[DFT-LDA] hexagonal C2 Ge1 Sn1 Ti4 [P-6m2], Mg_Sn center, 1/4 substitution: DOS within ~0.4 eV of EF = 0.426 states/eV per atom
[r2SCAN meta-GGA] hexagonal Au1 P1 Sr1 (11-20) [P-6m2], 6.4 Å thick: surface energy = 0.87 J/m2
[DFT-LDA] monoclinic Hf1 Se8 Ta1 Zr2 [C2/m]: DOS within ~0.4 eV of EF = 0.326 states/eV per atom
[PBEsol+DMFT] Mn2Fe2Co [I4/mmm]: largest screened d-shell local moment in the paramagnetic phase = 1.917 μB, largest instantaneous d-shell magnetic moment = 2.396 μB
[r²SCAN+D3(BJ)-ATM] InBiO2 [R-3m]: V/N = 16.7 Å3/atom
[GGA-PBEsol] Co11Pb5 [Pm-3m]: formation energy from the elements = 0.53 eV atom⁻¹
[rSCAN] monoclinic Ir1 P4 Rh1 [Pc]: formation energy from the elements = -0.76 eV atom⁻¹
[rVV10] monoclinic Se4 Sn1 Ti1 [C2/m], 2D sheet, thickness 1 layer: cleaving energy = 0.40 J/m2
[WC] trigonal Ba2 Sr7 (10-10) [P-3m1], 11.6 Å thick (remark: doubtful: it includes the strain energy of another functional's geometry): surface energy = 0.64 J/m2
[r²SCAN+rVV10+SOC] monoclinic Al6 Cu6 Ti1 [C2/m], Zn_Al center (site 2 of 3), 1/12 substitution (remark: doubtful: it includes the strain energy of another functional's geometry): substitutional energy = 0.39 eV
[MACE-MPA-0 (machine-learned potential)] tetragonal Ba5 Mg1 Sr4 (110) [P4/mmm], 12.3 Å thick: surface energy = 0.28 J/m2
[r2SCAN meta-GGA] monoclinic O8 Pd3 Zn2 [C2/m]: hole effective mass mh* harmonically averaged over directions = 2.774 m0